First-principles data

hybrid DFT (HSE06) run on monoclinic Hg2Zn3S2Te3 (space group Cm, no. 8), neutral vacancy on the S sublattice (V_S) (next to 4 Hg), 30-atom supercell finished: computed gap between the highest occupied and lowest unoccupied levels = 0.000 eV
MACE-MPA-0 (machine-learned potential) run on orthorhombic WFeCo2P2 (space group Pmn21, no. 31) finished: B_0 = 209 GPa
DFT (r2SCAN) run on orthorhombic RuC2 (space group Pmmn, no. 59), neutral vacancy on the Ru sublattice (V_Ru), 24-atom supercell finished: D(E) averaged from about 0.4 eV below to about 0.4 eV above E_F = 0.508 states/eV per atom
DFT-PBE run on tetragonal LaRu2P2 (1 0 1) (space group I4/mmm, no. 139), 7.6 Å thick film (remark: doubtful: the cells may differ in a second way, such as a distortion that only some of them made, so their differences needn't come from the stated change) finished: γ_surf = 1.51 J m⁻²